Formula; System; Theory; Remark; log₁₀ of the equilibrium fractional surface coverage of the undissociated molecule at 400 °C, reactions excluded
bare tungsten(110); "MoCl5 adsorbed on a full inhibitor layer of HCOOH (bound by HCOOH → CHO2* + ½ H2; 7.4 per nm²), less one molecule per cell,, cell footprint 1.48 nm², gas pressure set to 10 Pa"; transition-state theory on r2SCAN+rVV10; "not checked against measurements; with estimated vibrations"; 0.0